When the gas-phase protolysis Si(CH3)3(N(CH3)2) + N2H4 → Si(CH3)2(N(CH3)2)(NHNH2) + CH4 is calculated with ωB97M-V//ωB97X-D3(BJ), the 298 K reaction enthalpy is -71.6 kJ/mol, the reaction Gibbs free energy (T = 100 °C, p = 1 bar) is -62.6 kJ/mol, the reaction Gibbs free energy (T = 200 °C, p = 1 bar) is -60.0 kJ/mol, the reaction Gibbs free energy (T = 300 °C, p = 1 bar) is -57.3 kJ/mol and the reaction Gibbs free energy (T = 400 °C, p = 1 bar) is -54.7 kJ/mol. We ran rev-vdW-DF2 on an adlayer of acac on Mo(110) (1.12 nm² cell, acac: acetylacetonate) (remark: not checked against measurements; a forced packing, past saturation) and found that its integral formation energy per adsorbate at 4.5 nm⁻² coverage, vs. CH4(g), H2O(g) and H2(g) is 3.79 eV. We ran ωB97M-V//ωB97X-D3(BJ) on gaseous InHF⁻ (anion of: fluorohydridoindium) and found that its spin multiplicity of the ground state is 1. When SiIOH(ads) → SiOH(ads) + I(ads) on Si-terminated tetragonal WSi2(112) is calculated with optB88-vdW//rev-vdW-DF2 (remark: the same calculation in rev-vdW-DF2 missed its lab check), the reaction barrier measured from the adsorbed reactant is 0.12 eV. We ran rev-vdW-DF2 on the CH2CHCHCHO* + O* → CH2CHCHCO* + OH* step on the (211) surface of Ir (remark: this method missed its lab check; a much lower path may exist) and found that its Ea relative to separately adsorbed reactants is 2.33 eV. We ran r2SCAN+rVV10 on an O atom (in a molecule with no bond to the surface; bonded to C; accepting an H bond from O) of intact adsorbed acetic acid on (101) face of alpha-cristobalite SiO2 with 2.4 O-bound trimethylsilyl groups and 2.4 OH groups per square nanometre (adsorption density 0.61 nm⁻²) (remark: one of several forms of this termination; at best metastable, as a reacted form is lower) and found that its O-C bond distance is 1.22 Å, its length of the hydrogen bond accepted from oxygen, measured between H and the acceptor is 1.71 Å and its height relative to the topmost heavy atom of the surface before adsorption is -1.9 Å. We ran LAK on r2SCAN geometries on InGaZnO4 (R3m) with [Lu_Zn] = 7.7×10²⁰ cm⁻³ (6.25% of all Zn sites) (host crystal with unmixed Ga and Zn layers at its undoped r2SCAN lattice constants, regularly spaced neutral dopants, without spin-orbit effects) (remark: not checked against measurements) and found that its EF − E_CBM is 0.959 eV. When an In atom (neighbours O at 2.08, 2.10, 2.11, 2.14 and 2.25 Å; nearest metal Ga at 2.98 Å; 4.78 Å from the defect) at an O vacancy holding two H (charge +1; as H2; the missing O was bonded to 4 Ga; nearest metals Ga at 1.9 Å, Ga at 2.2 Å, Ga at 2.3 Å, Ga at 2.3 Å and Ga at 3.3 Å) in a-In-Ga-O (cation ratio In:Ga = 1:2) is calculated with HSE06 on r2SCAN geometries (remark: not checked against measurements; a learned potential made the glass; this method's Ga and In couplings were 30 to 70% too small in two measured radicals; the isotropic part lacks core polarization; this form is never the stable one in HSE06), the a_iso(¹¹⁵In) is 87.0 MHz, the A_min(¹¹⁵In) (hyperfine principal value of smallest magnitude) is 84.0 MHz, the second-strongest principal hyperfine coupling to the indium-115 nucleus is 84.0 MHz and the principal hyperfine parameter Aii of ¹¹⁵In (largest in magnitude) is 92.0 MHz.